Calculated properties

Formula; Method; Remark; Schottky barrier to the conduction band [eV]; Schottky barrier to the valence band [eV]
hcp Er(10-11) contact to orthorhombic NaAlF4(010); r²SCAN+rVV10 with HSE06 band edges; "this method failed a lab check: a barrier's change between two metals on one substrate; 4f levels left out"; 1.16; 8.13
HfB2 on ZnSe(110); r²SCAN with HSE06 band edges; "this method failed a lab check: a barrier's change between two contacts on one III–V crystal; this method failed a lab check: a barrier's change between two nitrides or other such compounds on Si or Ge"; 0.571; 1.72